{"compound": "non-crystalline Ga2O3", "system": "O atom (bonded to 3 Ga; 3.12 Å from the defect) at an O vacancy (charge 0; the missing O was bonded to 3 Ga; nearest metals Ga at 1.5 Å, Ga at 1.6 Å, Ga at 2.1 Å, Ga at 3.2 Å and Ga at 3.4 Å)", "method": "LAK on r²SCAN geometries", "remark": "such values missed their lab check; a learned potential made the glass", "¹⁷O quadrupole coupling constant (C_Q) [MHz]": 4.81}
{"compound": "Al diffusion along the Σ3 (112)[1-10] symmetric tilt grain boundary in fcc Cu", "method": "r²SCAN", "remark": "this method missed its lab check", "Arrhenius activation energy for diffusion along [1-10], including any point-defect formation term [eV]": 1.30, "Arrhenius activation energy for diffusion along [11-1], including any point-defect formation term [eV]": 1.55, "minimum activation energy over directions, referenced to bulk diffusion [eV]": -0.58, "ΔQ + E_seg for the direction of lowest activation energy, with ΔQ = Q_gb − Q_bulk [eV]": -0.67}
{"compound": "aqueous cleavage of the Ge-O bond of GeH2(GeH3)-OH (a cluster model of germanium) by OH⁻", "system": "1 M etchant, 3 more waters treated explicitly, associative channel", "method": "ωB97M-V/SMD//B3LYP-D4", "remark": "this method missed its lab check", "activation free energy at 25 °C (largest rise from the reactants or any earlier minimum) [kJ/mol]": 41.0, "per-bond log10 TST rate (rate in s⁻¹) for 1 M etchant at T = 25 °C": 5.6, "log10 of the bimolecular Eyring rate constant per bond (L mol⁻¹ s⁻¹, 25 °C, dilute limit)": 5.6}
{"compound": "aqueous cleavage of the Ge-O bond of Ge(GeH3)(OH)2-OGeH3 (a cluster model of germanium's native oxide) by H2O2 (keeping its O-O bond)", "system": "1 M etchant, 3 more waters treated explicitly, associative channel", "method": "PBE0-D3(BJ)/SMD//B3LYP-D4", "remark": "this method missed its lab check", "free energy of the pre-reaction complex with respect to the isolated reactants at 25 °C [kJ/mol]": 14.6, "Gibbs free energy of the first intermediate (adduct) relative to the separated reactants at 25 °C [kJ/mol]": 76.1, "ΔG of the second intermediate vs. separated reactants (adduct, 25 °C) [kJ/mol]": 52.1, "G_rel of the product complex (25 °C, reference: infinitely separated reactants) [kJ/mol]": 28.7}
{"compound": "As vacancy near the Al2O3/Ga-terminated GaAs(001) interface", "system": "4.7 Å from interface 1 toward the GaAs bulk, top cation-terminated (001) GaAs/Al2O3 boundary, bonds to 4 Ga", "method": "HSE", "remark": "one site in one model; one charge is only metastable; this method missed its lab check", "energy of the +2/+1 transition level relative to the valence-band edge of GaAs [eV]": -0.27, "conduction band minimum of GaAs minus the (+2/+1) charge transition level [eV]": 1.52, "E_t − E_v (+2/+1), a-Al2O3 [eV]": 2.47, "trap depth below the conduction band of amorphous Al2O3, +2/+1 transition [eV]": 2.96}
{"compound": "O vacancy with added NH near the interface of Al2O3 on cation-terminated In0.5Ga0.5As(001)", "system": "interface 1 (cation-terminated upper (001) face of In0.5Ga0.5As under Al2O3), 0.1 Å into In0.5Ga0.5As", "method": "r²SCAN", "remark": "one site in one model; includes a wider rearrangement of the stack; not checked against measurements", "NH binding energy (positive = bound) vs. the free radical, charge state 0 before and after [eV]": 4.26, "binding energy of NH (positive for bound) referenced to the free NH radical, E_F at the valence-band maximum of In0.5Ga0.5As [eV]": 4.26, "ΔE_b (positive if bound) vs. free •NH, E_F = (E_VBM + E_CBM)/2 of In0.5Ga0.5As [eV]": 4.26, "binding energy of NH (positive for bound) referenced to the free NH radical, E_F at the conduction-band minimum of In0.5Ga0.5As [eV]": 4.26}
{"compound": "bare Ir(111)", "system": "I atom (bonded to H, and to Ir of the surface) of intact adsorbed HI, coverage 0.98 per nm²", "method": "RPBE ΔSCF on r²SCAN+rVV10 geometries", "remark": "not checked against measurements; at best metastable, as a reacted form is lower", "ΔBE(I 3d5/2) vs. I bonded to H in HI(g) (adsorbate-free surface work function Φ added) [eV]": -1.49}
{"compound": "In-Ga-O in the amorphous phase (In:Ga at. ratio 1:2)", "system": "O atom (bonded to 1 In and 2 Ga; 2.91 Å from the defect) at an O vacancy (charge +2; the missing O was bonded to 3 Ga; nearest metals Ga at 1.9 Å, Ga at 2.2 Å, Ga at 2.6 Å, In at 2.8 Å and Ga at 3.1 Å)", "method": "HSE06 on r²SCAN geometries", "remark": "such values missed their lab check; a learned potential made the glass; includes a lasting rearrangement of the glass; the sign means little, as η is near 1", "¹⁷O quadrupole coupling constant (C_Q) [MHz]": -4.13}
{"compound": "amorphous In-Zn oxide (In:Zn = 1:5)", "system": "Zn atom (neighbours O at 1.95, 1.96, 1.99 and 2.05 Å; nearest metal Zn at 2.82 Å; 4.84 Å from the defect) at an O vacancy with one H 3.3 Å away (charge 0; as H on metal; the missing O was bonded to 4 Zn; the metals nearest to the vacant site are In at 1.8 Å, Zn at 2.0 Å, Zn at 2.1 Å, In at 2.5 Å and Zn at 3.4 Å)", "method": "HSE06 on r²SCAN geometries", "remark": "a learned potential made the glass; it may ionize in a larger cell; this form is never the stable one in HSE06", "atomic s spin population ρ_s in the PAW sphere [electrons]": 0.003, "p-electron spin moment of the atom within its PAW sphere [electrons]": 0.003, "d contribution to the atomic spin moment inside the PAW sphere [electrons]": 0.001}
{"compound": "alpha-quartz silicon dioxide", "system": "Sn_Si–S_O pair, total spin moment of 0 μB in the 0 charge state and 1 μB in the -1 charge state", "method": "r²SCAN", "remark": "this method missed its lab check", "(0/1−) charge transition level above the VBM [eV]": 5.14, "(0/1−) charge transition level below the CBM [eV]": 1.47}
{"compound": "cubic diamond (carbon)", "system": "V_C–Si_C pair, charge +1, spin 1/2, about C2h symmetry, nucleus: C with 4 C at 1.54 to 1.56 Å, 1.54 Å from the atom with the most spin, mean of 2 alike", "method": "PBEsol on HSE06 geometries", "A_iso(¹³C) [MHz]": -4.67, "b(¹³C) (where A∥ = a + 2b) [MHz]": 0.89, "site spin magnetisation (Voronoi-cell integration) [electrons]": 0.003}
{"compound": "Ba/Nb co-doped tetragonal HfO2 (P42/nmc) with 3.12% Ba and 6.25% Nb on the cation sites", "system": "no applied stress, one SQS realization with cell contents Hf29Nb2BaO64", "method": "DFT-LDA", "remark": "the same calculation in r2SCAN+rVV10 missed its lab check; the tetragonal cell is distorted, and is tetragonal only on average", "relative energy with respect to the ferroelectric Pca2_1 phase [meV per formula unit]": 37.0}